First-principles data

According to r2SCAN+rVV10, In11Li4Sb [I4/mmm, tetragonal] has an incompressibility of 43 GPa.

According to r2SCAN, Fe2SrO4 [P2_1/c, monoclinic] has an incompressibility of 69 GPa.

According to r2SCAN, Sc2CBr [R-3m, rhombohedral] has an incompressibility of 87 GPa.

At the r2SCAN level, SnIn3O6 [R3, rhombohedral] shows an incompressibility of 161 GPa.